First-principles data

Q: What does DD-r2SCAN + one-dimensional multiphonon theory with HSE06 coupling give for Pd on Ti's site in rutile TiO2 (P42/mnm) (net spin 1 μB at charge -1 and 2 μB at charge -2) (remark: depends on the cell's size; the host also self-traps holes; from an extrapolated curve; other routes probably dominate; such values missed their lab check badly, and real capture can be far faster)?
A: The direct multiphonon-emission cross section for valence-band hole capture at 300 K, q = -2 is 1.2e-22 cm².

Q: What does r2SCAN meta-GGA give for Mg on Zr's site in monoclinic ZrO2 (P21/c) (net spin 1 μB at charge +1 and 0 μB at charge 0) (remark: the same atoms are lower as another defect; from an extrapolated curve; such values missed their lab check)?
A: The structural relaxation energy of the q = +1 state from the atomic positions of the q = 0 state is 0.82 eV and the dimensionless Huang–Rhys coupling constant S for the defect relaxing in charge state +1 from its charge 0 geometry is 21.

Task: estimate the r2SCAN+rVV10 result for the reaction Ge-O + HBr → Ge-Br + H-O of one molecule with one Ge-O bond in amorphous GeO2 (at one 1.74 Å bond picked for a low transition state, with the attacked Ge bonded to 4 O, and the leaving O to 2 Ge at an angle of 131° to the bond) (remark: this method missed its lab check on reaction energies; a learned potential made the glass; the attacked bond doesn't fully break).
Answer: ΔG_rxn (25 °C, each gas at 1 bar) 0.19 eV, ΔG_rxn (400 °C, each gas at 1 bar) 0.76 eV and ΔG_rxn (900 °C, each gas at 1 bar) 1.51 eV

Q: What does DD-r2SCAN give for Sb at the La position in hexagonal La2O3 (total magnetic moment 0 μB for q = +2 and 1 μB for q = +1, metastable configuration at q = +2) (remark: one charge is never the lowest (negative U); the host also self-traps holes; such values missed their lab check)?
A: The emission linewidth at 0 K for hole capture by the +1 charge state is 0.45 eV.